r2SCAN+rVV10 on rescaled r2SCAN geometries gives I trapped at a vacancy of Rh in RhSi [Pnma] (I coordination: 5 Rh + 5 Si, one Si atom shifted from Si site to Rh site) (remark: not checked against measurements; the lowest interstitial has a host atom off its site, which may take a high barrier to reach; the small cell strains the interstitial, raising its energy) a ZPE-uncorrected E_bind(I_i–vacancy) with attraction taken as positive of 2.82 eV and an energy released when the vacancy captures an interstitial I atom (positive if exothermic, with r²SCAN zero-point correction) of 2.83 eV.